Computed values

alpha-cristobalite SiO2 (101) surface carrying 4.9 × 10¹⁴ single silanols/cm², band of the O-H stretch of OH bonded to Si (2 modes per cell) at the reacting site before the step O-H* + Hf(MeCp)2Me(OMe) → O-Hf(MeCp)2(OMe)* + CH4, cell area 1.6 nm² by r2SCAN+rVV10 (remark: not checked against measurements) → IIR per cell (E ⊥ surface) 8.9 km/mol
H-terminated Si(001)-(2×1), band of the symmetric B-H stretch of BH2 bonded to two Si (one mode per cell) at the reacting site after the step BH3(g) + H* → BH2* + H2(g) (at a surface Si atom), cell area 2.4 nm² by r2SCAN+rVV10 (remark: not checked against measurements; this method's intensities are noisy on Si and Ge, and weak ones by twofold or more; the product may have lower forms) → IIR per cell (E ⊥ surface) 13 km/mol